First-principles data

Compound; Symmetry; Case; Functional; Remark; Result
Mg2Rh3In; P4/mmm; Al substituting for In, 1 in 4; hybrid DFT (HSE06); -; N(E) within ~0.4 eV of EF 0.316 states/eV per atom
monoclinic Co5NiAg2; Cm, monoclinic; neutral vacant Co site (site 1 of 5), 24-atom cell; DFT-PBEsol; -; "N(E) within ~0.4 eV of EF 1.068 states/eV per atom; spin polarization near EF -68.22 %; total spin magnetic moment of the cell 25.13 μ_B; largest atomic spin magnetic moment 1.748 μ_B"
hexagonal Zr5CuSb3; P6_3/mcm, hexagonal; Na substitutional on Zr (8-fold site), 1 in 20; DFT (r2SCAN); -; N(E) within ~0.4 eV of EF 0.527 states/eV per atom
monoclinic ordered Hf0.5Ti2.5VN2; Pm, monoclinic; neutral interstitial N, 36-atom cell; hybrid DFT (HSE06); -; N(E) within ~0.4 eV of EF 0.357 states/eV per atom
orthorhombic ordered Ta0.5Nb0.5FeB; Amm2, orthorhombic; -; DFT (LDA); -; "N(E) within ~0.4 eV of EF 0.443 states/eV per atom; spin polarization near EF -12.49 %; largest atomic spin magnetic moment 2.132 μ_B"
hexagonal Sr3Ca2Sb3; P6_3/mcm, hexagonal; Ba substitutional on Ca, 1 in 8; DFT-PBEsol; -; N(E) within ~0.4 eV of EF 0.353 states/eV per atom
tetragonal Mo9PtNiCu; P4mm, tetragonal; Nb substitutional on Mo (next to 8 Mo and 4 Ni), 1 in 36; SCAN+rVV10; -; N(E) within ~0.4 eV of EF 0.736 states/eV per atom
monoclinic Zr2Ta3Si4; P2_1/c, monoclinic; -; DFT-PBEsol; -; N(E) within ~0.4 eV of EF 0.349 states/eV per atom
tetragonal MgZr4N5; I4/m, tetragonal; neutral vacant N site (next to 2 Mg and 4 Zr), 30-atom cell; MS0; -; N(E) within ~0.4 eV of EF 0.232 states/eV per atom
orthorhombic IrRuRh4Ni2Al8; Imm2, orthorhombic; -; optB86b-vdW; -; N(E) within ~0.4 eV of EF 0.378 states/eV per atom
CoAg2Al2; I4mm; Cd substituting for Al (12-fold site), 1 in 10; DFT (LDA); -; "N(E) within ~0.4 eV of EF 0.533 states/eV per atom; spin polarization near EF -6.91 %; largest atomic spin magnetic moment 0.336 μ_B"
triclinic Sc3Te4; P-1, triclinic; -; GAM; -; N(E) within ~0.4 eV of EF 0.491 states/eV per atom
tetragonal Ca2Pd2Cu4P5; I4/mmm, tetragonal; -; hybrid DFT (HSE06); -; N(E) within ~0.4 eV of EF 0.224 states/eV per atom
tetragonal ordered MgRh2Sn0.5Ge0.5; P4/mmm, tetragonal; -; OFR2; -; N(E) within ~0.4 eV of EF 0.445 states/eV per atom
tetragonal ordered ScP0.5As0.5; P4/mmm, tetragonal; -; DFT (LDA); -; N(E) within ~0.4 eV of EF 0.151 states/eV per atom
IrSn; P-3m1; V substituting for Sn, 1 in 18; HSEsol; -; N(E) within ~0.4 eV of EF 0.292 states/eV per atom
tetragonal LaMnNP; P4/nmm, tetragonal; Hf substitutional on La, 1 in 8; DFT-PBEsol; -; "N(E) within ~0.4 eV of EF 0.476 states/eV per atom; spin polarization near EF -14.77 %; total spin magnetic moment of the cell 10.32 μ_B; largest atomic spin magnetic moment 1.399 μ_B"
monoclinic V2Al3; C2/m, monoclinic; Ge substitutional on Al (14-fold site), 11.1% Ge; DFT (r2SCAN); doubtful: the average over energy may be far from the value at the Fermi level itself, and can even change the other way; N(E) within ~0.4 eV of EF 0.428 states/eV per atom
tetragonal LaTaGe; P4/nmm, tetragonal; Si substitutional on Ge, 1 in 8; rev-vdW-DF2; -; N(E) within ~0.4 eV of EF 0.751 states/eV per atom
Hf2Mn3Fe; R-3m; Ni substituting for Mn, 1 in 12; DFT-PBEsol; -; "N(E) within ~0.4 eV of EF 1.155 states/eV per atom; spin polarization near EF 7.63 %; total spin magnetic moment of the cell 12.21 μ_B; largest atomic spin magnetic moment 1.457 μ_B"
tetragonal Lu3Sc3Ru4Al2; I4/mmm, tetragonal; -; DFT-PBEsol; -; "N(E) within ~0.4 eV of EF 0.519 states/eV per atom; alloy formation enthalpy from the P4/mmm parent compounds Sc3Ru2Al and Lu3Ru2Al 12.34 meV/atom"
orthorhombic Ba2CuO3; Immm, orthorhombic; -; AM05; -; N(E) within ~0.4 eV of EF 0.127 states/eV per atom
LaFe4Al8; I4/mmm; neutral Al vacancy (10-fold site), 26-atom cell; DFT (r2SCAN); -; "N(E) within ~0.4 eV of EF 0.520 states/eV per atom; spin polarization near EF -39.06 %; largest atomic spin magnetic moment 2.454 μ_B"
tetragonal ordered LaIr2Ge0.5Si1.5; P-4m2, tetragonal; neutral vacant Si site (5-fold site), 30-atom cell; DFT-PBEsol; -; N(E) within ~0.4 eV of EF 0.519 states/eV per atom